Calculations on the point defect Ga_Si (site 3 of 5) in VCoNi3Si7 in Amm2 (site fraction 1/14) with GGA-PBEsol yield a near-Fermi-level density of states (DOS, window half-width ≈ 0.4 eV) of 0.322 states/eV per atom.
With r2SCAN-L, we obtain for Ag substituting for In (site 1 of 2) in Ti2In5 in P4/mbm (1 in 20) a near-Fermi-level density of states (DOS, window half-width ≈ 0.4 eV) of 0.724 states/eV per atom.